DFT results

Q: What does non-spin-polarized r2SCAN+rVV10//rev-vdW-DF2 in VASP give for the reaction O2* → 2 O* on ZrSi2(021) (remark: the same calculation in rev-vdW-DF2 missed its lab check; these minima needn't be the lowest)?
A: The forward reaction barrier relative to the local minimum directly before the TS is 0.100 eV and the reverse barrier from the local minimum just after the transition state is 5.004 eV.

Q: What does non-spin-polarized r2SCAN+rVV10//rev-vdW-DF2 give for the reaction TiI4* → TiI3* + I* on C54-TiSi2(131) (remark: the same calculation in rev-vdW-DF2 missed its lab check; these minima needn't be the lowest)?
A: The forward reaction barrier relative to the local minimum directly before the TS is 0.008 eV and the reverse barrier from the local minimum just after the transition state is 0.374 eV.